Computed values

At the r²SCAN level, AcCmN2 (R-3m) shows a plasma frequency ωp of 0.83 eV, a root mean square (RMS) electron velocity on the Fermi surface of 3.34 ×10⁵ m/s, a product of electrical resistivity ρ and carrier mean free path λ of 264 ×10⁻¹⁶ Ω m², a min. plasma freq. of 0.75 eV, a maximum Drude plasma frequency of 0.87 eV and an electrical resistivity times electron mean free path (ρ·λ) for transport along the best axis of 242 ×10⁻¹⁶ Ω m². According to r²SCAN, Sc (R-3m) has a plasma frequency ωp of 2.23 eV, a root mean square (RMS) electron velocity on the Fermi surface of 2.49 ×10⁵ m/s, a product of electrical resistivity ρ and carrier mean free path λ of 25.5 ×10⁻¹⁶ Ω m², a min. plasma freq. of 1.21 eV, a maximum Drude plasma frequency of 2.60 eV and an electrical resistivity times electron mean free path (ρ·λ) for transport along the best axis of 18.9 ×10⁻¹⁶ Ω m². According to r²SCAN, Ni8MnMg3 (R3m, #160) has a plasma frequency ωp of 4.09 eV, a root mean square (RMS) electron velocity on the Fermi surface of 3.25 ×10⁵ m/s, a product of electrical resistivity ρ and carrier mean free path λ of 12.3 ×10⁻¹⁶ Ω m², a min. plasma freq. of 3.91 eV, a maximum Drude plasma frequency of 4.18 eV and an electrical resistivity times electron mean free path (ρ·λ) for transport along the best axis of 11.7 ×10⁻¹⁶ Ω m². At the r²SCAN level, ZrTiPd4 (Cmcm) shows a plasma frequency ωp of 2.61 eV, a root mean square (RMS) electron velocity on the Fermi surface of 2.37 ×10⁵ m/s, a product of electrical resistivity ρ and carrier mean free path λ of 20.3 ×10⁻¹⁶ Ω m², a min. plasma freq. of 2.23 eV, a maximum Drude plasma frequency of 3.04 eV and an electrical resistivity times electron mean free path (ρ·λ) for transport along the best axis of 17.1 ×10⁻¹⁶ Ω m². According to r²SCAN, PaSiB (P-6m2, #187) has a plasma frequency ωp of 4.23 eV, a root mean square (RMS) electron velocity on the Fermi surface of 4.93 ×10⁵ m/s, a product of electrical resistivity ρ and carrier mean free path λ of 13.8 ×10⁻¹⁶ Ω m², a min. plasma freq. of 3.65 eV, a maximum Drude plasma frequency of 4.50 eV and an electrical resistivity times electron mean free path (ρ·λ) for transport along the best axis of 13.0 ×10⁻¹⁶ Ω m². According to r²SCAN, Pd2NiTe2 (Ibam, #72) has a plasma frequency ωp of 3.57 eV, a root mean square (RMS) electron velocity on the Fermi surface of 4.22 ×10⁵ m/s, a product of electrical resistivity ρ and carrier mean free path λ of 17.9 ×10⁻¹⁶ Ω m², a min. plasma freq. of 3.35 eV, a maximum Drude plasma frequency of 3.89 eV and an electrical resistivity times electron mean free path (ρ·λ) for transport along the best axis of 16.5 ×10⁻¹⁶ Ω m². At the r²SCAN level, InPd (P2_13, #198) shows a plasma frequency ωp of 5.38 eV, a root mean square (RMS) electron velocity on the Fermi surface of 7.86 ×10⁵ m/s and a product of electrical resistivity ρ and carrier mean free path λ of 14.0 ×10⁻¹⁶ Ω m². According to r²SCAN, IrNi2B (Cmcm, #63) has a plasma frequency ωp of 3.93 eV, a root mean square (RMS) electron velocity on the Fermi surface of 2.80 ×10⁵ m/s, a product of electrical resistivity ρ and carrier mean free path λ of 10.1 ×10⁻¹⁶ Ω m², a min. plasma freq. of 3.60 eV, a maximum Drude plasma frequency of 4.24 eV and an electrical resistivity times electron mean free path (ρ·λ) for transport along the best axis of 8.97 ×10⁻¹⁶ Ω m².